Computed values

| Formula | Symmetry | Method | Bulk modulus divided by modulus of rigidity | Longitudinal speed of sound [km s⁻¹] | Shear wave velocity [km s⁻¹] | Average acoustic velocity [km s⁻¹] | Debye temperature [K] | Theoretical minimum κL [W/m-K] |
|---|---|---|---|---|---|---|---|---|
| triclinic Al2Ca4MgO14Si3 | #1 | r2SCAN | 2.15 | 7.35 | 3.93 | 4.39 | 562 | 1.6 |